DFT results

Formula & Symmetry & System & Theory & Strain energy E$_{s}$ [meV per atom] & Applied uniaxial stress (σ > 0 for tension) [GPa] \\
\hline
As4 B2 In3 Sb1 & Imm2, orthorhombic & uniaxial [100] strain of -1.2% & PET-OMAD-S (machine-learned potential) & 0.785 & -0.917 \\